DFT results

| crystal | symmetry | theory | remark | formation energy [eV per atom] |
|---|---|---|---|---|
| orthorhombic HfTi2PtAu2Al3 | Amm2 | r2SCAN | - | -0.76 |
| rhombohedral Ti3Cu2AgAl9 | R3 | MACE-MPA-0 (machine-learned potential) | - | -0.09 |
| tetragonal Fe2PtNi | I-4m2 | TM | doubtful: it includes the strain energy of another functional's geometry | -0.11 |
| rhombohedral Na4CdAs2 | R-3m | vdW-DF3-opt1 | doubtful: it includes the strain energy of another functional's geometry | -0.39 |
| monoclinic SbPTe3 | C2/m | HSE06+D3(BJ) | doubtful: it includes the strain energy of another functional's geometry | 0.07 |
| tetragonal TaNi | P4/nmm | MACE-MPA-0 (machine-learned potential) | - | -0.22 |
| cubic ScRu2Bi | Fm-3m | HSE06 | doubtful: it includes the strain energy of another functional's geometry | -0.54 |
| trigonal Hf4Sb2AsP | P-3m1 | PBEsol | - | -0.95 |